crystal, system, functional, remark, reaction energy of the conversion [eV]
clean (-111)-oriented slab of monoclinic HfO2, "reaction Hf* + 2 BCl3(g) → [2 B in Hf's place, with 2 Cl adsorbed]* + HfCl4(g) at a top Hf atom (originally bonded to 6 O), surface unit cell of 1.31 nm²", r2SCAN+rVV10, not checked against measurements, -4.74